formula & space group & case & functional & remark & result \\
\hline
MoZn6 & Fm-3m, #225 & Cu substitutional on Zn (Cu_Zn), sublattice concentration 1/24 & optB88-vdW & - & density of states within about 0.4 eV of the Fermi level 0.689 states/eV per atom \\
Pd5AgSi & P4/mmm, #123 & Pb substitutional on Ag (Pb_Ag), sublattice concentration 1/4 & LDA & - & density of states within about 0.4 eV of the Fermi level 0.516 states/eV per atom \\
RhAl3 & P42/mnm & Ga substituting for Al (2-fold site), 1 in 24 & r2SCAN & - & density of states within about 0.4 eV of the Fermi level 0.201 states/eV per atom \\
Cr3Si (trichromium silicide) & Pm-3n, #223 & As substitutional on Cr (As_Cr), sublattice concentration 1/24 & LDA & - & density of states within about 0.4 eV of the Fermi level 0.735 states/eV per atom \\
Ta3In & Pm-3n, #223 & neutral In-on-Ta antisite defect (In_Ta), 32 atoms per supercell & SOGGA11 & - & density of states within about 0.4 eV of the Fermi level 1.012 states/eV per atom \\
Au8In3 & C2/m, #12 & neutral Ne interstitial (Ne_i), 33 atoms per supercell & r2SCAN & - & density of states within about 0.4 eV of the Fermi level 0.267 states/eV per atom \\
Sr3Ga3Al2 & P21/m, #11 & - & HSE06 & - & density of states within about 0.4 eV of the Fermi level 0.280 states/eV per atom \\
Cs2WClBr5 & I4mm, #107 & - & r2SCAN+SOC & - & density of states within about 0.4 eV of the Fermi level 0.675 states/eV per atom \\
IrZn15 & P-6m2, #187 & Ag substitutional on Zn (Ag_Zn) (site 1 of 5), sublattice concentration 1/45 & SOGGA11 & - & density of states within about 0.4 eV of the Fermi level 0.236 states/eV per atom \\
Sr7In3O2 & P2/m, #10 & - & HISS & - & density of states within about 0.4 eV of the Fermi level 0.310 states/eV per atom \\
MgRh2 & Fd-3m, #227 & - & HSE06 & - & density of states within about 0.4 eV of the Fermi level 0.583 states/eV per atom \\
NaBa3Ta2O9 & P-3m1, #164 & neutral O-site vacancy (V_O) (next to 1 Ta), 45 atoms per supercell & vdW-DF-cx & - & density of states within about 0.4 eV of the Fermi level 0.499 states/eV per atom \\
TiPt4Se10 & P-3m1 & neutral Pt interstitial, 45-atom cell & r2SCAN+D3(BJ) & - & density of states within about 0.4 eV of the Fermi level 0.218 states/eV per atom \\
Ni6InGa & P4/mmm & - & r2SCAN & - & density of states within about 0.4 eV of the Fermi level 0.711 states/eV per atom; spin polarisation near the Fermi level -48.83 %; largest spin moment on one atom 0.438 μB \\
ScNb2Rh9 & P4/mmm & neutral N interstitial, 48-atom cell & HSE06 & - & density of states within about 0.4 eV of the Fermi level 0.443 states/eV per atom \\
Pd3PtGe2 & C2/c, #15 & - & PBEsol & doubtful: it relaxed to a cell whose proportions differ from the given one's by over 8% & density of states within about 0.4 eV of the Fermi level 0.200 states/eV per atom; shear modulus (Hill average) 37.19 GPa; Young's modulus (Hill average) 104.3 GPa; Poisson's ratio (Hill average) 0.403; longitudinal speed of sound in a polycrystal 4.383 km/s; transverse speed of sound in a polycrystal 1.770 km/s \\